Ir on Ti's site in tetragonal SrTiO3 (I4/mcm) (charge +2, spin 3/2, about C1 symmetry, nucleus: O with 1 Ir at 1.92 Å, 1 Ti at 2.06 Å and 2 Sr at 2.69 to 2.72 Å, 1.92 Å from the atom with the most spin) was studied in PBEsol on HSE06 geometries (remark: some of the distortion may be the host's own), where its isotropic ¹⁷O hyperfine coupling a equals -1.31 MHz, its axial ¹⁷O hyperfine coupling b (A∥ = a + 2b) equals 4.67 MHz, its quadrupole coupling eQVzz/h of ¹⁷O equals -4.61 MHz and its net spin on the atom (in its Voronoi cell) equals 0.189 electrons.

Mg on Al's site next to N on O's site in alpha-Al2O3 (R-3c) (charge -1, spin 1/2, about C1 symmetry, nucleus: O with 4 Al at 1.85 to 1.97 Å, 2.66 Å from the atom with the most spin) was studied in r²SCAN on HSE06 geometries (remark: in a test radical the isotropic part was over 25% off the all-electron value), where its isotropic ¹⁷O hyperfine coupling a equals -13.2 MHz and its axial ¹⁷O hyperfine coupling b (A∥ = a + 2b) equals -5.17 MHz.

An Al–La defect pair (Al<sub>Zr</sub>–La<sub>Zr</sub>) in HZO (Pc) (polar orthorhombic phase, Hf and Zr in alternate (001) planes, charge -1, spin 1/2, about C1 symmetry, nucleus: O with 1 O at 2.09 Å, 2 Hf at 2.14 to 2.21 Å and 1 Zr at 2.15 Å, with the most spin) was studied in DD-PBE0 on HSE06 geometries (remark: this charge is never the stable one), where its isotropic ¹⁷O hyperfine coupling a equals -79.6 MHz, its axial ¹⁷O hyperfine coupling b (A∥ = a + 2b) equals -80.7 MHz, its quadrupole coupling eQVzz/h of ¹⁷O equals -8.00 MHz and its net spin on the atom (in its Voronoi cell) equals 0.502 electrons.

Hf-site Hg (Hg<sub>Hf</sub>) in m-hafnia (charge -3, spin 1/2, about C1 symmetry, nucleus: O with 3 Hf at 2.09 to 2.14 Å, 2.59 Å from the atom with the most spin) was studied in PBEsol on HSE06 geometries (remark: this charge is never the stable one), where its isotropic ¹⁷O hyperfine coupling a equals -38.2 MHz, its axial ¹⁷O hyperfine coupling b (A∥ = a + 2b) equals -5.16 MHz, its quadrupole coupling eQVzz/h of ¹⁷O equals 1.38 MHz and its net spin on the atom (in its Voronoi cell) equals 0.048 electrons.

Ti-site Y (Y<sub>Ti</sub>) in anatase titanium dioxide (charge 0, spin 1/2, about C2v symmetry, nucleus: O with 3 Ti at 1.91 to 2.00 Å, 2.67 Å from the atom with the most spin, mean of 4 alike) was studied in HSE06 hybrid DFT (remark: a lower, rearranged state exists), where its isotropic ¹⁷O hyperfine coupling a equals -9.59 MHz, its axial ¹⁷O hyperfine coupling b (A∥ = a + 2b) equals -6.35 MHz, its net spin on the atom (in its Voronoi cell) equals 0.035 electrons, its net s spin on the atom (in its PAW sphere) equals 0.001 electrons and its net p spin on the atom (in its PAW sphere) equals 0.032 electrons.

N on O's site next to interstitial Li in α-quartz SiO2 (P3221) (charge -1, spin 1/2, about C1 symmetry, nucleus: O with 2 Si at 1.62 to 1.71 Å, 1.71 Å from the atom with the most spin) was studied in HSE06 hybrid DFT (remark: this charge is never the stable one), where its isotropic ¹⁷O hyperfine coupling a equals -122 MHz, its axial ¹⁷O hyperfine coupling b (A∥ = a + 2b) equals -23.6 MHz, its quadrupole coupling eQVzz/h of ¹⁷O equals -3.88 MHz, its field-gradient asymmetry η equals 0.79, its net spin on the atom (in its Voronoi cell) equals 0.151 electrons and its net s spin on the atom (in its PAW sphere) equals 0.013 electrons.

Zr on La's site in hexagonal La2O3 (P-3m1) (charge 0, spin 1/2, about Cs symmetry, nucleus: O with 1 Zr at 2.17 Å and 3 La at 2.47 to 2.59 Å, 2.17 Å from the atom with the most spin) was studied in PBEsol on HSE06 geometries (remark: this charge is never the stable one), where its isotropic ¹⁷O hyperfine coupling a equals -9.80 MHz, its axial ¹⁷O hyperfine coupling b (A∥ = a + 2b) equals -1.22 MHz, its quadrupole coupling eQVzz/h of ¹⁷O equals -0.68 MHz and its net spin on the atom (in its Voronoi cell) equals 0.017 electrons.

Within r²SCAN on HSE06 geometries, Ta on Zr's site next to interstitial H in monoclinic ZrO2 (P21/c) (charge -1, spin 1/2, about C1 symmetry, nucleus: O with 3 Zr at 2.14 to 2.23 Å and 1 Ta at 2.23 Å, 2.23 Å from the atom with the most spin) (remark: in a test radical the isotropic part was over 25% off the all-electron value) is found to have an isotropic ¹⁷O hyperfine coupling a of -2.99 MHz and an axial ¹⁷O hyperfine coupling b (A∥ = a + 2b) of -3.09 MHz.

Within DD-PBE0 on HSE06 geometries, Sn-site Hg (Hg<sub>Sn</sub>) in tetragonal rutile tin dioxide (charge -1, spin 1/2, about C2h symmetry, nucleus: O with 2 Sn at 2.03 Å and 1 Hg at 2.18 Å, 2.18 Å from the atom with the most spin, mean of 2 alike) is found to have an isotropic ¹⁷O hyperfine coupling a of -54.3 MHz, an axial ¹⁷O hyperfine coupling b (A∥ = a + 2b) of -28.9 MHz, a quadrupole coupling eQVzz/h of ¹⁷O of 7.94 MHz and a net spin on the atom (in its Voronoi cell) of 0.173 electrons.

Y-site Si (Si<sub>Y</sub>) in C-type yttria (charge +2, spin 1/2, on the Y site with 6 O at a mean 2.28 Å, about C1 symmetry, nucleus: O with 4 Y at 2.21 to 2.37 Å, 2.67 Å from the atom with the most spin) was studied in PBEsol on HSE06 geometries, where its isotropic ¹⁷O hyperfine coupling a equals -12.3 MHz, its axial ¹⁷O hyperfine coupling b (A∥ = a + 2b) equals -20.3 MHz, its quadrupole coupling eQVzz/h of ¹⁷O equals -1.84 MHz and its net spin on the atom (in its Voronoi cell) equals 0.132 electrons.

Within PBEsol on HSE06 geometries, a Cu–Ga defect pair (Cu<sub>Zn</sub>–Ga<sub>Zn</sub>) in wurtzite zinc oxide (P6<sub>3</sub>mc) (charge +1, spin 1/2, about C1 symmetry, nucleus: O with 4 Zn at 1.97 to 1.98 Å, 4.97 Å from the atom with the most spin) is found to have an isotropic ¹⁷O hyperfine coupling a of -1.95 MHz, an axial ¹⁷O hyperfine coupling b (A∥ = a + 2b) of -1.66 MHz, a quadrupole coupling eQVzz/h of ¹⁷O of -0.55 MHz and a net spin on the atom (in its Voronoi cell) of 0.010 electrons.

Li on Zn's site next to interstitial F in InGaZnO4 (P2/m) (Ga and Zn ordered in rows, charge -1, spin 1/2, about C1 symmetry, nucleus: O with 2 Ga at 1.82 to 2.14 Å and 1 Zn at 2.12 Å, with the most spin) was studied in DD-PBE0 on HSE06 geometries, where its isotropic ¹⁷O hyperfine coupling a equals -40.8 MHz, its axial ¹⁷O hyperfine coupling b (A∥ = a + 2b) equals -113 MHz, its quadrupole coupling eQVzz/h of ¹⁷O equals -10.9 MHz and its net spin on the atom (in its Voronoi cell) equals 0.703 electrons.

Ge-site Cu (Cu<sub>Ge</sub>) in argutite (germania) (charge 0, spin 3/2, about Cs symmetry, nucleus: O with 3 Ge at 1.87 to 1.93 Å, 4.44 Å from the atom with the most spin, mean of 2 alike) was studied in DD-PBE0 on HSE06 geometries, where its isotropic ¹⁷O hyperfine coupling a equals -1.00 MHz, its axial ¹⁷O hyperfine coupling b (A∥ = a + 2b) equals -1.77 MHz, its quadrupole coupling eQVzz/h of ¹⁷O equals 7.61 MHz and its net spin on the atom (in its Voronoi cell) equals 0.024 electrons.

Within HSE06 hybrid DFT, Ga-site Au (Au<sub>Ga</sub>) in β-gallium(III) oxide (C2/m) (charge -1, spin 1/2, on the Ga site with 6 O at a mean 2.00 Å, about C1 symmetry, nucleus: O with 3 Ga at 1.85 to 2.05 Å and 1 Au at 2.25 Å, 2.25 Å from the atom with the most spin) is found to have an isotropic ¹⁷O hyperfine coupling a of -62.3 MHz, an axial ¹⁷O hyperfine coupling b (A∥ = a + 2b) of -15.4 MHz, a quadrupole coupling eQVzz/h of ¹⁷O of -2.57 MHz, a field-gradient asymmetry η of 0.37, a net spin on the atom (in its Voronoi cell) of 0.091 electrons and a net s spin on the atom (in its PAW sphere) of 0.007 electrons.

Within r²SCAN on HSE06 geometries, an Al–N defect pair (Al<sub>Mg</sub>–N<sub>O</sub>) in B1 magnesium oxide (charge +1, spin 1/2, about C2v symmetry, nucleus: O with 6 Mg at 2.09 to 2.11 Å, 3.06 Å from the atom with the most spin, mean of 4 alike) (remark: in a test radical the isotropic part was over 25% off the all-electron value) is found to have an isotropic ¹⁷O hyperfine coupling a of -0.46 MHz and an axial ¹⁷O hyperfine coupling b (A∥ = a + 2b) of -1.47 MHz.